formula & system & method & remark & segregation energy from a substitutional site in bulk RuAl (negative if bound) [eV] \\
\hline
Σ3 (112)[1-10] symmetric tilt CSL boundary in CsCl-type RuAl with Al substituted by Sn & substitutional at the most open Al site, one solute per 0.87 nm² & r2SCAN & not checked against measurements; the host has moments that may be an artifact & -0.08 \\